Calculated properties

At the r2SCAN level, fcc-Rh bicrystal with interstitial O at the asymmetric Σ27 (1 -4 1)/(-11 -4 5) interface, 35.4° misorientation (MLFF-screened site, rank 104 out of 146 counting from the most stable, areal solute concentration 1.09 atoms/nm²) (remark: not checked against measurements) shows a segregation energy from its most stable site in bulk Rh (negative if bound) of -0.63 eV.